DFT results

r2SCAN run on HfMnAl in #63 finished: formation energy = -0.41 eV/atom
HSE06 run on La2MgMnO6 in #148 finished: formation energy = -2.95 eV/atom
r2SCAN run on TaCo2B in #62 finished: formation energy = -0.39 eV/atom
r2SCAN+rVV10 run on Ba2AgO2Cl in #166 finished: formation energy = -2.28 eV/atom
r2SCAN run on NaOCN in Cm finished: formation energy = -1.04 eV/atom
r2SCAN run on Bi(SO4)F in C2/m finished: formation energy = -1.67 eV/atom
r2SCAN run on Ni4GeB in #11 finished: formation energy = -0.22 eV/atom
HSEsol run on CaZn2Sb2 in P-3m1 finished: formation energy = -0.56 eV/atom
r2SCAN run on BaBe(PO4)F in #9 finished: formation energy = -3.18 eV/atom
r2SCAN run on filled skutterudite CeFe4P12 finished: formation energy = -0.60 eV/atom
r2SCAN+rVV10 run on thallium gallium telluride in #140 finished: formation energy = -0.44 eV/atom
r2SCAN+rVV10 run on Rb2In2As2O in #194 finished: formation energy = -0.85 eV/atom
r2SCAN run on Fe2CoGe in F-43m finished: formation energy = -0.09 eV/atom
r2SCAN+U run on MnBO3 in C2/c finished: formation energy = -2.35 eV/atom
r2SCAN+rVV10 run on CaSnTe2 in R-3m finished: formation energy = -1.05 eV/atom
r2SCAN+D4 run on hydrogen sulfide in #57 finished: formation energy = -0.17 eV/atom
r2SCAN+rVV10 run on ordered CdTe0.8Se0.2 in #160 finished: formation energy = -0.55 eV/atom
r2SCAN run on AlSiTe3 in R-3 finished: formation energy = -0.34 eV/atom
r2SCAN run on Y2ZrN3 in #164 finished: formation energy = -1.96 eV/atom
HSE06 run on In2GeTe in #122 finished: formation energy = -0.22 eV/atom
r2SCAN+U run on CoTi2O5 in Cmcm finished: formation energy = -2.81 eV/atom
vdW-DF-cx run on Al2Sb2Te5 in #164 finished: formation energy = -0.18 eV/atom
r2SCAN run on LuFe4B in #191 finished: formation energy = -0.19 eV/atom
PBEsol run on Nb2Cr2C3 in #12 finished: formation energy = -0.45 eV/atom